{"formula": "Y2OS2", "sg": "Cmc21", "xc": "rVV10", "min. optical phonon freq. at Γ (imag. as negative) [1/cm]": 102.9}
{"formula": "orthorhombic AlCrS3", "sg": "Cmc2_1", "case": "at the lattice parameters of CrAlSe3", "xc": "HSE", "maximum site-projected spin moment [μB]": 3.082}
{"formula": "trigonal Br6VZr", "sg": "P-31m", "case": "at p = 3 GPa", "xc": "LDA+U", "calculated bandgap [eV]": 1.31}
{"formula": "tetragonal Ag2Se2Sr", "sg": "I4/mmm", "xc": "MN15-L", "directionally averaged hole effective mass (harmonic mean) [m0]": 0.534}
{"formula": "cubic In2OsTi", "sg": "F-43m", "xc": "HSE", "calculated bandgap [eV]": 0.16}
{"formula": "monoclinic Nb2PdS4Se2", "sg": "C2/m", "case": "uniaxial strain ε = -1% along [010]", "xc": "HSE12s", "calculated bandgap [eV]": 0.00}
{"formula": "orthorhombic CaMgO2", "sg": "Pmmn", "case": "ε_biax = +2.4% in the (001) plane", "xc": "r²SCAN", "a-axis lattice constant [Å]": 3.224, "lattice constant b [Å]": 4.709, "lattice parameter c [Å]": 6.328, "density [g/cc]": 3.332, "avg. NN distance rNN [Å]": 2.195, "shortest center-to-vertex distance in the Ca coordination polyhedron [Å]": 2.318}
{"formula": "Cu2GaBS4", "sg": "I-4", "case": "+3% uniaxial strain along [100]", "xc": "HSE", "remark": "without LO-TO splitting", "highest-frequency Γ mode without LO–TO splitting [1/cm]": 637}
{"formula": "hexagonal CPbV2", "sg": "P6_3/mmc", "xc": "PET-OMat-S (machine-learned potential)", "min. optical phonon freq. at Γ (imag. as negative) [1/cm]": 48.14}
{"formula": "BaSrTe2", "sg": "R3m", "xc": "GGA-PBEsol", "directionally averaged hole effective mass (harmonic mean) [m0]": 0.337, "Hill-averaged shear modulus GH [GPa]": 17.62, "E_VRH [GPa]": 44.92, "total energy with respect to the P4/mmm structure [meV per atom]": 37.83, "Voigt-Reuss-Hill Poisson ratio ν_VRH": 0.275}
{"formula": "LaYMo2N6", "sg": "Pm", "case": "+1.2% uniaxial strain along [001]", "xc": "HSE", "calculated bandgap [eV]": 2.21}
{"formula": "MgCdPbZnSe4", "sg": "I-4", "xc": "GGA-PBEsol", "directionally averaged hole effective mass (harmonic mean) [m0]": 0.645, "Hill-averaged shear modulus GH [GPa]": 7.21, "E_VRH [GPa]": 20.59, "highest phonon frequency at q = 0 for the cell used in the calculation [1/cm]": 262.6, "alloy formation enthalpy from the I-42m parent compounds Mg2PbZnSe4 and Cd2PbZnSe4 [meV per atom]": 0.897, "Voigt-Reuss-Hill Poisson ratio ν_VRH": 0.427}